Computed values

SiO2 on Si(001) under 1.5% biaxial tension, O atom (bonded to 2 Si at 1.65 to 1.66 Å with an angle of 142°; 0.3 Å into the Si from the interface) in a stack / r2SCAN ΔSCF on HSE06 geometries (remark: atoms' shifts narrowly missed their lab check; one small model of the interface; includes this model's interface dipole) / core-level O 1s binding-energy shift (relative to the mean line inside the amorphous SiO2): -1.35 eV
amorphous InGaZnO4 of low density (5.53 g/cm³), O atom (neighbours Ga at 1.86 Å (which has 4 O), Zn at 1.94 Å (4 O), Zn at 2.06 Å (4 O), Zn at 2.09 Å (5 O); 2.32 Å from the defect) at an O vacancy (charge +2; the missing O was bonded to 1 In and 3 Zn; nearest metals Zn at 2.1 Å, In at 2.2 Å, Zn at 2.7 Å, Zn at 2.8 Å and Ga at 3.3 Å) / LAK ΔSCF on r2SCAN geometries (remark: not checked against measurements; a learned potential made the glass; without the cell's charged background, about 0.2 eV higher per unit of positive charge) / core-level O 1s binding-energy shift (relative to its element's mean in the defect-free film): 0.88 eV
α-cristobalite SiO₂(101) surface with 4.9 single silanol groups per nm², O atom (in C2H7HfO2S; bonded to C and Hf; one of 2 alike) of the adsorbed product of the step O-Hf(OMe)3* + H2S → O-Hf(OMe)2(SH)* + MeOH (earlier: Hf(OMe)4 monomer binds at O-H and loses OMe as MeOH), areal coverage of 0.61 per square nanometer / PBEsol ΔSCF on r2SCAN+rVV10 geometries (remark: not checked against measurements; the product may have lower forms) / core-level O 1s binding-energy shift (relative to O bonded to C and Hf in gaseous Hf(OMe)4): 0.33 eV
amorphous In-Ga-Zn oxide (In:Ga:Zn = 3:1:1), O atom (of a hydroxyl; neighbours Zn at 2.01 Å (which has 4 O), In at 2.13 Å (6 O), In at 2.63 Å (5 O); H at 0.973 Å; 0.97 Å from the defect) at interstitial H (charge -1; as a hydroxyl; nearest metals In at 2.5 Å, Zn at 2.7 Å, In at 2.7 Å, In at 2.8 Å and In at 3.1 Å) / r2SCAN ΔSCF (remark: a learned potential made the glass; it may ionize in a larger cell; metals trap two of the electrons, and in HSE06 such forms are almost never as stable as charge +1; includes a lasting rearrangement of the glass; without the cell's charged background, about 0.2 eV higher per unit of positive charge) / core-level O 1s binding-energy shift (relative to its element's mean in the defect-free film): 0.79 eV
a-HfO₂/a-InGaZnO₄ stack, O atom (bonded to 3 Hf at 2.10 to 2.14 Å; 5.7 Å into the amorphous HfO2 from the interface) in a stack / r2SCAN ΔSCF on HSE06 geometries (remark: atoms' shifts narrowly missed their lab check; one small model of the interface; the band offset between the layers probably has the wrong sign) / core-level O 1s binding-energy shift (relative to the mean line inside the amorphous InGaZnO4): -0.71 eV
o-HfO₂(100)/a-SiO₂ heterostructure, mean line of the regular O atoms inside the amorphous SiO2 in a stack / r2SCAN ΔSCF on HSE06 geometries (remark: one small model of the interface; includes this model's interface dipole) / core-level O 1s binding-energy shift (relative to the mean line inside the orthorhombic HfO2): 1.85 eV
monoclinic O₂Zr [P2₁/c], O-H pair (Oᵢ–Hᵢ), charge -1, atom: O with 3 Zr at 2.09 to 2.14 Å and 3 O at 2.32 to 2.63 Å, 2.3 Å from the defect / r2SCAN ΔSCF (remark: such values missed their lab check) / core-level O 1s binding-energy shift (relative to the same site in the perfect crystal): -0.66 eV / core-level O 1s binding-energy shift (relative to the mean over O's sites in the perfect crystal): -0.89 eV / initial-state part of the O 1s shift (relative to the same site in the perfect crystal): -0.57 eV / final-state (screening) part of the O 1s shift (relative to the same site in the perfect crystal): -0.09 eV
metal-insulator-metal stack (amorphous Al₂O₃, TiN(001) electrodes, O excess of 5.2 atoms/nm²), O atom (bonded to 2 Al at 1.78 to 1.80 Å and 1 Ti at 2.03 Å; 3.0 Å from the defect's centre; 2.1 Å into the amorphous Al2O3 from the electrode's outer plane) at an N vacancy (in the electrode's outer plane) in a stack / PBEsol ΔSCF on r2SCAN geometries (remark: atoms' shifts narrowly missed their lab check; one small model of the interface; the stack has a lower, rebuilt form; includes a wider rearrangement of the stack; atoms move off their sites) / core-level O 1s binding-energy shift (relative to the same atom without the defect): 1.42 eV / initial-state part of the O 1s shift (relative to the same atom without the defect): 1.90 eV / final-state (screening) part of the O 1s shift (relative to the same atom without the defect): -0.48 eV
Al₂O₃/Si(001), O atom (bonded to 3 Al at 1.75 to 1.85 Å; 7.1 Å into the amorphous Al2O3 from the interface) in a stack / PBEsol ΔSCF on HSE06 geometries (remark: atoms' shifts narrowly missed their lab check; one small model of the interface) / core-level O 1s binding-energy shift (relative to the mean line inside the amorphous Al2O3): 0.39 eV / initial-state part of the O 1s shift (relative to the mean line inside the amorphous Al2O3): 0.28 eV / final-state (screening) part of the O 1s shift (relative to the mean line inside the amorphous Al2O3): 0.11 eV
cubic O₃Y₂ [Ia3̄], F at the O position (FO), charge +1, atom: O with 4 Y at 2.18 to 2.35 Å, 4.6 Å from the defect / HSE06 ΔSCF on r2SCAN geometries (remark: such values missed their lab check) / core-level O 1s binding-energy shift (relative to the perfect crystal): 0.46 eV
a-Al₂O₃/a-InGaZn₄O₇ stack, O atom (bonded to 3 Al at 1.73 to 2.01 Å; 1.4 Å from the defect's centre; 2.3 Å into the amorphous Al2O3 from the interface) at an O vacancy with added 2 H (charge +2; 1.4 Å into the amorphous Al2O3 from the interface) in a stack / PBEsol ΔSCF on HSE06 geometries (remark: atoms' shifts narrowly missed their lab check; one small model of the interface; includes a wider rearrangement of the stack) / core-level O 1s binding-energy shift (relative to the same atom without the defect): 1.58 eV / initial-state part of the O 1s shift (relative to the same atom without the defect): 1.67 eV / final-state (screening) part of the O 1s shift (relative to the same atom without the defect): -0.09 eV
a-InGaO (In:Ga = 1:1), O atom (of a hydroxyl; neighbours In at 2.23 Å (which has 5 O), In at 2.27 Å (6 O), In at 2.43 Å (6 O); H at 0.980 Å; 0.98 Å from the defect) at an O vacancy holding two H (charge +2; as one H on metal and a hydroxyl; the missing O was bonded to 2 In and 1 Ga; nearest metals Ga at 1.9 Å, In at 2.3 Å, In at 2.3 Å, Ga at 3.6 Å and In at 3.7 Å) / r2SCAN ΔSCF (remark: a learned potential made the glass; without the cell's charged background, about 0.2 eV higher per unit of positive charge) / core-level O 1s binding-energy shift (relative to its element's mean in the defect-free film): 1.47 eV
HfO₂(1̄11) (monoclinic, hydroxylated, 2.3 terminal OH nm⁻² + 2.3 bridging OH nm⁻²), O atom (bonded to H and C, and to Hf of the surface; donating an H bond to O) of intact adsorbed acetylacetone (enol), areal coverage of 0.76 per square nanometer / HSE06 ΔSCF on r2SCAN+rVV10 geometries (remark: not checked against measurements; at best metastable, as a reacted form is lower; a bond of the surface opens) / core-level O 1s binding-energy shift (relative to O bonded to H and C in gaseous Hacac): -1.26 eV
amorphous In-Ga-Zn oxide (In:Ga:Zn = 10:1:1), O atom (neighbours In at 2.11 Å (which has 6 O), In at 2.13 Å (4 O), In at 2.18 Å (6 O), In at 2.26 Å (5 O); 2.7 Å from the defect) at an O vacancy holding two H (charge 0; as two H on metals; the missing O was bonded to 4 In; nearest metals In at 2.1 Å, In at 2.2 Å, In at 2.3 Å, In at 2.3 Å and In at 3.4 Å) / LAK ΔSCF on r2SCAN geometries (remark: not checked against measurements; a learned potential made the glass) / core-level O 1s binding-energy shift (relative to its element's mean in the defect-free film): 0.11 eV
SiO₂ on polar-face Al₀.₂₅Ga₀.₇₅N, O atom (bonded to 1 Si at 1.67 Å, 1 Al at 1.95 Å and 1 Ga at 2.20 Å; 0.8 Å into the amorphous SiO2 from the interface at the metal face (0001) of Al0.25Ga0.75N) in a stack / PBEsol ΔSCF on HSE06 geometries (remark: atoms' shifts narrowly missed their lab check; one small model of the interface) / core-level O 1s binding-energy shift (relative to the mean line inside the amorphous SiO2): -0.26 eV / initial-state part of the O 1s shift (relative to the mean line inside the amorphous SiO2): 0.86 eV / final-state (screening) part of the O 1s shift (relative to the mean line inside the amorphous SiO2): -1.12 eV
a-GaZnO (Ga:Zn = 5:1), O atom (of a hydroxyl; neighbours Ga at 1.92 Å (which has 4 O), Ga at 2.17 Å (4 O); H at 0.974 Å; 0.97 Å from the defect) at interstitial H (charge -1; as a hydroxyl; nearest metals Ga at 2.3 Å, Zn at 2.4 Å, Ga at 2.5 Å, Ga at 2.6 Å and Ga at 2.7 Å) / HSE06 ΔSCF on r2SCAN geometries (remark: a learned potential made the glass; metals trap two of the electrons, and in HSE06 such forms are almost never as stable as charge +1; includes a lasting rearrangement of the glass; without the cell's charged background, about 0.2 eV higher per unit of positive charge) / core-level O 1s binding-energy shift (relative to its element's mean in the defect-free film): 1.58 eV